DFT results

1. ZrMoSi$_2$C$_4$ [P3m1]: mBEEF formation energy 0.15 eV/atom
2. LaFe$_7$O$_{12}$ [Im$\bar{3}$]: DFT (PBEsol) formation energy -1.56 eV/atom
3. ZnGeP$_2$ [R3m]: RPA@r2SCAN formation energy -0.17 eV/atom; vs experiment: ZnGeP2 (I-42d): formation enthalpy -96.7 kJ/mol
4. Cs3H2F [P-3m1]: HSE06 hybrid DFT formation energy -1.02 eV/atom
5. Y$_6$WO$_{12}$ [R$\bar{3}$]: r2SCAN+rVV10 (remark: doubtful: it includes the strain energy of another functional's geometry) formation energy -3.74 eV/atom; vs experiment: formation enthalpy -6694 kJ/mol
6. NbCu$_3$ [Fm$\bar{3}$m]: vdW-DF2 (remark: doubtful: it includes the strain energy of another functional's geometry) formation energy 0.16 eV/atom
7. BeCu$_2$SiTe$_4$ [I$\bar{4}$2m]: r2SCAN meta-GGA formation energy -0.19 eV/atom
8. Cs$_4$Rb$_2$SbP [P$\bar{6}$m2]: PBEsol+D3(BJ) formation energy -0.35 eV/atom
9. LaSO [Cmce]: MACE-MPA-0 (machine-learned potential) formation energy -2.75 eV/atom
10. CdBr$_3$ [C2]: DFT-LDA (remark: doubtful: it includes the strain energy of another functional's geometry) formation energy -0.87 eV/atom
11. Hf$_2$Ti$_7$C$_6$ [P1]: HSE06 hybrid DFT (remark: doubtful: it includes the strain energy of another functional's geometry) formation energy -0.86 eV/atom
12. CaAu$_2$Sn$_7$ [I4/mmm]: r2SCAN+rVV10 formation energy -0.13 eV/atom
13. Cd$_2$Zn$_3$SSe$_4$ [R3m]: MACE-MPA-0 (machine-learned potential) formation energy -0.68 eV/atom
14. HfPtTe$_4$ [C2/m]: r2SCAN+D3(BJ) formation energy -0.58 eV/atom
15. Cd$_5$SeTe$_4$ [I$\bar{4}$]: PET-MAD-S 1.6 (machine-learned potential) formation energy -0.61 eV/atom
16. Ge$_5$S$_2$Se$_2$Te [R3m]: r2SCAN meta-GGA formation energy -0.13 eV/atom
17. V$_3$TaS$_2$Se$_4$Te$_2$ [P3m1]: rev-vdW-DF2 formation energy -0.71 eV/atom
18. BiSe$_2$ [R$\bar{3}$m]: HSE06+D3(BJ) formation energy -0.12 eV/atom
19. W2HfS2Se2Te2 [P3m1]: DFT-LDA (remark: doubtful: it includes the strain energy of another functional's geometry) formation energy -0.66 eV/atom
20. Na2NiH4 [I4/mmm]: DFT (PBEsol) formation energy -0.22 eV/atom
21. Hf$_4$CrAlN$_2$ [P$\bar{6}$m2]: HSE06 hybrid DFT (remark: doubtful: it includes the strain energy of another functional's geometry) formation energy -0.77 eV/atom
22. PtAu5 [C2/m]: PET-OMat-S (machine-learned potential) formation energy 0.00 eV/atom
23. Sr$_2$Sb$_3$AsP$_2$ [P1]: DFT (PBEsol) formation energy -0.48 eV/atom
24. SnTaSe$_4$ [C2/m]: MS-PBEl (remark: doubtful: it includes the strain energy of another functional's geometry) formation energy -0.48 eV/atom